Calculated properties

## S_O defect near the amorphous Al2O3/1L MoS2 interface, 3.6 Å into the amorphous Al2O3 from interface 1, at a site bonded to 3 Al, Fermi level at the VBM of monolayer MoS2, against orthorhombic S8 and O2 molecules
r2SCAN+rVV10 results
remark: one site in one model; not checked against measurements
defect formation energy E_f for q = 0: 4.22 eV

## Ru growth on Ru(0001) by thermal ALD with an EBBDRu/HI/H2 pulse sequence, doses: 10 Pa for 2 s then 100 Pa for 10 s then 100 Pa for 10 s, with 5 s purges, PhEt: ethylbenzene
a mean-field microkinetic model on rev-vdW-DF2 (worse than guessing on published processes) results
remark: this model missed its lab check; the precursor already loosens a ligand as it lands; the model has no sink for the precursor's carbon, so any that stays limits growth; no growth of Ru, with solid C favoured; that may be false, as this functional puts deposition too far uphill
net areal density of Ru atoms added per cycle at 100 °C: 0.0067 atoms/nm²

## Se-doped layered hexagonal Zn0.67Mg0.33O, held flat, with Se on 8.33% of anion sites, fully relaxed, single Zn32Mg16O44Se4 SQS
r2SCAN+rVV10 results
remark: not checked against measurements
energy above the wurtzite phase: 107.3 meV per formula unit

## Ti2N [P42/mnm], anti-rutile-type structure, in tension along [100], other stresses relaxed
RPBE results
true tensile stress σ at ε = 15%: 21.1 GPa
true tensile stress σ at ε = 17.5%: 22.8 GPa
true tensile stress σ at ε = 20%: 23.9 GPa
true tensile stress σ at ε = 22.5%: 24.6 GPa
true tensile stress σ at ε = 25%: 25.0 GPa
true tensile stress σ at ε = 27.5%: 25.3 GPa

## Si–Si hydrolysis of SiH(SiH3)F-SiH3 (silicon cluster model, aqueous, NH3-assisted), 3 added explicit waters, c(etchant) = 1 mol/L, along the associative path
ωB97M-V/SMD//B3LYP-D4 results
remark: this method missed its lab check
gas-phase ΔEel part of the activation Gibbs energy at 25 °C: 49.0 kJ/mol
implicit solvation contribution to the free energy barrier at 25 °C: -59.2 kJ/mol
ZPE contribution to ΔG‡ at 25 °C: 6.0 kJ/mol
thermal enthalpy term ΔH‡_therm of the Gibbs energy of activation at 25 °C: 0.2 kJ/mol
ΔG‡ − ΔH‡ at 25 °C (entropic term, −TΔS‡): 51.7 kJ/mol

## the aqueous cleavage of the B-O bond of BF2-OSi(OH)3 (a cluster model of borosilicate glass) by HF2⁻ with NH4⁺, 3 further explicit waters, etchant at 1 mol/L, its parts already together, associative path
LC-ωPBE-D3(BJ)/SMD//B3LYP-D4 results
remark: this method missed its lab check
G(reactant complex) − G(separated reactants) at 25 °C: 11.2 kJ/mol
ΔG for forming the first intermediate, an adduct, from the separate reactants at 25 °C: -60.6 kJ/mol
relative Gibbs energy of TS2 (hydrogen transfer, 25 °C, separated reactants as zero): 0.0 kJ/mol
ΔG of the second intermediate vs. separated reactants (adduct, 25 °C): -27.1 kJ/mol
relative Gibbs energy of the post-reaction complex (25 °C, separated reactants as zero): -71.4 kJ/mol

## GaN, Li atom occupying a Ga lattice site (Li_Ga), charge -2, C3v symmetry, local vibrational mode: the 3rd highest of 7, 2-fold degenerate, in a phonon gap
r2SCAN results
proportion of the vibrational mode's kinetic energy localised on the lithium of the defect: 0.57
highest single-atom kinetic energy fraction of the mode among 3 N neighbors at 2.02 Å from the defect Li atom: 0.13
fraction of the mode's kinetic energy on an N atom 2.02 Å from the defect's Li (2nd largest fraction among 3 such atoms): 0.11
mode kinetic energy fraction on N at 2.02 Å from the defect Li atom (3rd highest value among 3 such neighbors): 0.08

## Al(CH3)2 adsorbed on the Al/Sc-terminated (111) surface of Al3Sc precovered with 2.5 Me-amd per nm², 2.03 nm² cell, Me-amd: N,N'-dimethylacetamidinate
rev-vdW-DF2 results
shortest adsorbate-surface Al-Al bond length: 2.70 Å
minimum adsorbate–surface Al–Sc distance: 2.82 Å
minimum adsorbate–surface C–Sc distance: 2.78 Å
max. Al-C bond length (adsorbate): 2.02 Å
max. C-H bond length (adsorbate): 1.11 Å

## non-crystalline In–Ga–Zn oxide with [In]:[Ga]:[Zn] = 1:4:1, Ga atom (bonded to 5 O at 1.85 to 1.98 Å), pristine, quenched model 3
HSE06 on r2SCAN geometries results
remark: such values missed their lab check; a learned potential made the glass
nuclear quadrupole coupling constant C_Q of ⁷¹Ga: 18.7 MHz

## a-GeS2, reaction S-S + CH3OH → S-OCH3 + H-S of one molecule with one S-S bond, at one 2.06 Å bond picked as typical, with the attacked S bonded to 1 S and 1 Ge, and the leaving S to 2 S at an angle of 107° to the bond
transition-state theory on r2SCAN+rVV10 results
remark: not checked against measurements; a learned potential made the glass; no tunnelling or back reaction
log₁₀(k0/s⁻¹) at 25 °C, with the zero-point term absorbed into the prefactor k0: 14.0
log10(k/s⁻¹) at 400 °C, with the molecule already next to the bond: -13.4
log₁₀ k_eff (effective rate per bond in s⁻¹, equilibrium with 1 bar gas, 400 °C): -17.5
log₁₀(k0/s⁻¹) at 400 °C, with the zero-point term absorbed into the prefactor k0: 12.6
log10(k/s⁻¹) at 900 °C, with the molecule already next to the bond: -2.7
log₁₀ k_eff (effective rate per bond in s⁻¹, equilibrium with 1 bar gas, 900 °C): -8.1

## a regular O atom near the interface of amorphous SiO2 on amorphous InGaZnO4 (model 2), 2.9 Å into the amorphous SiO2 from interface 1, total charge +1, reaction: O-H → H on another O, sought towards the channel's middle
HISS + transition-state theory with a kT/h prefactor results
remark: one path at one site in one model; only one step of a longer route, starting from an intermediate; not checked against measurements
log10(k_rev/s⁻¹) with zero-point energy correction at 125 °C: -11.9
log10(k_rev/s⁻¹) with zero-point energy correction at 400 °C: -1.5

## initially clean Mo(110) with 3.6 Cl atoms added per nm², recoil ejection of MoCl from the surface, kick along the outward normal to the group MoCl as a whole with ligands that it shared with its neighbours, which has 10 Mo-Mo and 2 Cl-Mo bonds to the surface and whose Mo lies 1.92 Å below the highest atom, 0.84 nm² cell at 0 K
r2SCAN results
average Mo-Mo bond length to the surface before the kick: 2.87 Å
mean d_Cl-Mo to the surface prior to the kick: 2.56 Å
intra-group Mo-Cl bond length in the unkicked structure: 2.58 Å
total QTAIM charge of the group prior to recoil: -0.50 e
pre-kick Bader charge of the kicked Mo: 0.12 e
mean partial charge from Bader analysis on the molybdenum attached to it before momentum transfer: 0.08 e